Bi2BaO4 (C2/m, monoclinic), nickel-on-bismuth substitution, site 4i at 0.43 0 0.74 by r2SCAN+rVV10 with HSE06 band edges -> spectral width of the emission at T = 300 K (h⁺ capture, initial q = -1) 0.59 eV
AlLa3O6(010) surface (Cmc21, orthorhombic), top layer 2 O, then O, from the bulk band edges by HSE06 -> CBM depth below vacuum 0.55 eV